We ran LDA on WMoP₂Br₂ in P6̄m2, No. 187 (remark: doubtful: it includes the strain energy of another functional's geometry) and found that its enthalpy of formation is -0.18 eV atom⁻¹.

We ran SevenNet-0 (machine-learned potential) on HfNbO₄ in P2₁/c, No. 14 and found that its enthalpy of formation is -2.96 eV atom⁻¹.